a single adatom of W on the Ru(0001) substrate capped with one pseudomorphic Pt layer was studied in transition-state theory on r2SCAN+rVV10 (remark: not checked against measurements; the added element's arrangement is assumed; the prefactor is assumed, and may be tenfold off), where its hopping rate per path in the easiest direction at 25 °C equals 7.8e+07 s⁻¹, its hopping rate per path in the easiest direction at 100 °C equals 9.4e+08 s⁻¹, its hopping rate per path in the easiest direction at 250 °C equals 1.8e+10 s⁻¹ and its hopping rate per path in the easiest direction at 400 °C equals 9.5e+10 s⁻¹.

Within transition-state theory on PBEsol with r2SCAN+rVV10's prefactor, a single Mo adatom on the Cu(111) surface alloy with 25 at.% Au in the outermost layer (remark: not checked against measurements; the added element's arrangement is assumed) is found to have a hopping rate per path in the easiest direction at 25 °C of 9.6e+08 s⁻¹, a hopping rate per path in the easiest direction at 100 °C of 4.4e+09 s⁻¹, a hopping rate per path in the easiest direction at 250 °C of 2.4e+10 s⁻¹ and a hopping rate per path in the easiest direction at 400 °C of 6.3e+10 s⁻¹.

Within transition-state theory on RPBE with r2SCAN+rVV10's prefactor, a single Ru adatom on the Mo(110) surface alloy with 25 at.% Mg in the outermost layer (remark: not checked against measurements; the added element's arrangement is assumed) is found to have a hopping rate per path in the easiest direction at 25 °C of 2.2e-15 s⁻¹, a hopping rate per path in the easiest direction at 100 °C of 6e-10 s⁻¹, a hopping rate per path in the easiest direction at 250 °C of 0.00094 s⁻¹ and a hopping rate per path in the easiest direction at 400 °C of 2.5 s⁻¹.

a single Mo adatom on the W(110) surface alloy with 25 at.% Cu in the outermost layer was studied in transition-state theory on RPBE with r2SCAN+rVV10's prefactor (remark: not checked against measurements; the added element's arrangement is assumed), where its hopping rate per path in the easiest direction at 25 °C equals 4.5e-07 s⁻¹, its hopping rate per path in the easiest direction at 100 °C equals 0.0026 s⁻¹, its hopping rate per path in the easiest direction at 250 °C equals 49 s⁻¹ and its hopping rate per path in the easiest direction at 400 °C equals 12000 s⁻¹.